bare Ru(0001), reaction Ru(EtCp)2 → C14H17Ru* + H* (by C-H scission; Ru(EtCp)2 = bis(ethylcyclopentadienyl)ruthenium) at a full inhibitor layer of thiophene (bound by thiophene → C4H4S*; 2.5 per nm²), less one molecule per cell,, 1.57 nm² cell
functional: r2SCAN+rVV10
remark: an unconfirmed saddle
reacting C-H distance at the transition state: 1.64 Å
reacting H-Ru distance at the transition state: 1.75 Å
reacting C-Ru distance at the transition state: 2.17 Å

clean tungsten (110) surface, reaction Hf(NMe2)4 → C8H23HfN4* + H* (by C-H scission; Hf(NMe2)4 = tetrakis(dimethylamido)hafnium) at a full inhibitor layer of 1,2,4-triazole (bound by triazole → C2H3N3*; 2.7 per nm²), less one molecule per cell,, 1.48 nm² surface unit cell
functional: r2SCAN+rVV10
reacting C-H distance at the transition state: 1.55 Å
reacting H-W distance at the transition state: 1.78 Å
reacting C-W distance at the transition state: 2.42 Å